{"compound": "O5SiW", "space_group": "Pnma", "system": "(001) surface plane", "method": "r²SCAN", "surface formation energy [J/m2]": 1.15}
{"compound": "LaAlTeO6", "space_group": "P312", "system": "temperature: 300", "method": "Boltzmann equation in PET-MAD, on a structure that the potential relaxed and DFT didn't", "direction-averaged lattice thermal conductivity at room temperature from the phonon BTE with a machine-learning interatomic potential [W/m-K]": 8.40, "maximum directional lattice thermal conductivity κ_lat at room temperature (BTE with MLIP force constants) [W/m-K]": 8.62, "smallest principal value of the MLIP-based BTE lattice thermal conductivity tensor at room temperature [W/m-K]": 7.96, "MLIP-based Boltzmann-transport lattice thermal conductivity anisotropy (highest/lowest direction) at room temperature": 1.08, "κL,avg (300 K, isotopically pure, BTE, MLIP) [W/m-K]": 8.45, "average phonon linewidth as a percentage of frequency at room temperature from a BTE calculation with a machine learning potential (MLP) [%]": 1.14}
{"compound": "Sc3Fe", "space_group": "Cmcm", "method": "r²SCAN", "largest atomic magnetic moment [Bohr magnetons]": 2.04, "spontaneous magnetization [T]": 0.00, "magnitude of the spin polarisation P at the Fermi energy [%]": 0.00, "energy of the lowest non-ferromagnetic order relative to the ferromagnetic state [meV per magnetic atom]": -55}
{"compound": "KCuCrO4F", "space_group": "Pna21", "method": "r²SCAN", "volumetric mass density [g/cm^3]": 3.32, "formation energy with respect to competing phases [meV atom⁻¹]": 7, "E_coh [eV/atom]": 4.41}
{"compound": "AlGa2MnNi4", "space_group": "R-3m", "method": "r²SCAN", "formation energy from the elements [eV/atom]": -0.45}
{"compound": "GeSn2Ta5", "space_group": "I4/mcm", "method": "r²SCAN", "formation energy from the elements [eV/atom]": -0.13}
{"compound": "CrNb2O6", "space_group": "P4_2/mnm", "method": "r²SCAN", "largest atomic magnetic moment [Bohr magnetons]": 2.42, "spontaneous magnetization [T]": 0.00, "energy of the lowest non-ferromagnetic order relative to the ferromagnetic state [meV per magnetic atom]": -7}
{"compound": "MoO6Y2", "space_group": "C2/c", "method": "r²SCAN", "shear modulus [GPa]": 57, "Young modulus [GPa]": 149}
{"compound": "As2PbTe4", "space_group": "C2/m", "system": "(112) surface plane", "method": "r2SCAN+rVV10", "surface formation energy [J/m2]": 0.29}
{"compound": "Co4GaY", "space_group": "Cmmm", "system": "(041) surface plane", "method": "r²SCAN", "WF [eV]": 3.90}
{"compound": "AgGe2SbTe4", "space_group": "R-3m", "system": "temperature: 600, bands: hse06, doping: 21", "method": "Boltzmann transport in two models of scattering (r2SCAN's bands fitted to HSE06's, with spin-orbit coupling)", "two-signed Seebeck coefficient at 600 K [μV K⁻¹]": 7}
{"compound": "C3Nb2V2", "space_group": "C2/m", "method": "r²SCAN", "superconducting gap variation across the Fermi surface (r2SCAN, SOC-corrected where applicable) [%]": 68, "clean-limit λL (r2SCAN, SOC-corrected where applicable) [nm]": 56, "clean-limit coherence length (r2SCAN, with any SOC correction) [nm]": 343, "product λ⟨ω²⟩ of EPC constant and mean square phonon frequency in r2SCAN, with any SOC correction [meV²]": 855, "logarithmic moment ω_log of the Eliashberg spectral function at the r2SCAN level, after any spin-orbit correction [meV]": 32.5}
{"compound": "As2Ge3Si4Zn", "space_group": "I-4m2", "system": "temperature: 300", "method": "r²SCAN", "largest principal value of the r2SCAN BTE lattice thermal conductivity tensor at room temperature [W/m-K]": 41.02, "r2SCAN-BTE orientationally averaged lattice thermal conductivity at room temperature in the isotopically pure limit [W/m-K]": 38.49, "Γ_4ph/Γ_total of heat-carrying phonons at room temperature (r2SCAN, BTE) [%]": 11.1, "phonon mean free path at which the normalized cumulative κL reaches 0.5 (BTE with r2SCAN, T = 300 K) [nm]": 228.6, "phononic thermal conductivity κph parallel to the crystallographic a axis at room temperature from the BTE at the r2SCAN level [W/m-K]": 41.02, "r2SCAN lattice thermal conductivity κL in the b direction at room temperature from the phonon Boltzmann equation [W/m-K]": 41.02}
{"compound": "B2CsO6P", "space_group": "Pna2_1", "method": "r²SCAN", "shear modulus [GPa]": 30, "Young modulus [GPa]": 67}
{"compound": "B6FeO18Sr6Y", "space_group": "R-3", "method": "Boltzmann equation in r2SCAN+U", "remark": "without scattering by spins", "κL,max/κL,min at room temperature from the r²SCAN+U phonon BTE": 1.14, "smallest principal value of the r2SCAN+U lattice thermal conductivity tensor at room temperature [W/m-K]": 1.90, "Tr(κph)/3 at room temperature from the phonon Boltzmann equation at the r2SCAN+U level [W/m-K]": 1.94}
{"compound": "ordered Al2CSe0.5S0.5", "space_group": "I-4", "method": "HISS", "theoretical Eg (HISS) [eV]": 2.73, "theoretical HISS minimum direct gap minus fundamental gap [eV]": 0.00}
{"compound": "HfNiO3", "space_group": "R-3", "method": "HSE06, on the structure from r2SCAN+U", "high-frequency dielectric constant ε∞": 4.25}
{"compound": "C49 Si2Ti", "space_group": "Cmcm", "system": "(101) surface plane", "measured": "Si2Ti (Fddd): work function = 3.95 eV", "method": "r2SCAN+rVV10", "WF [eV]": 4.29}
{"compound": "Hf2N3Nb3O9Ti", "space_group": "P2_1", "system": "gap: HSE06, wavelength: 589, thickness: 500", "method": "r2SCAN with independent particles and HSE06's gap, where absorption reaches 1 per μm", "absorption onset (α = 1 μm⁻¹) [eV]": 3.68}
{"compound": "PdSbAs", "space_group": "P213", "method": "r2SCAN+rVV10", "formation energy from the elements [eV/atom]": -0.35}
{"compound": "Ca2O16Zr7", "space_group": "P1", "method": "HSE", "theoretical smallest direct band-gap energy Eg,dir [eV]": 5.43, "theoretical band gap in the presence of spin-orbit coupling [eV]": 5.37}
{"compound": "B5BeTi3", "space_group": "Pmma", "method": "r²SCAN", "formation energy from the elements [eV/atom]": -0.94}
{"compound": "GaHg2ITe3", "space_group": "Cm", "system": "temperature: 300", "method": "Boltzmann equation in r2SCAN+rVV10", "average lattice thermal conductivity at room temperature (r2SCAN+rVV10) [W/m-K]": 0.63, "minimum principal component of κph(300 K) from the BTE at the r²SCAN level [W/m-K]": 0.48, "ratio of maximum to minimum directional lattice thermal conductivity at room temperature from the Boltzmann transport equation with the r2SCAN functional": 1.54, "r2SCAN BTE mode-averaged phonon linewidth normalized by frequency at room temperature [%]": 4.32, "relative coherence contribution to the lattice thermal conductivity at room temperature (BTE, r2SCAN) [%]": 9.70}
{"compound": "SnV2O7", "space_group": "Pa-3", "method": "r²SCAN", "volumetric mass density [g/cm^3]": 3.27, "formation energy with respect to competing phases [meV atom⁻¹]": -2, "E_coh [eV/atom]": 5.54}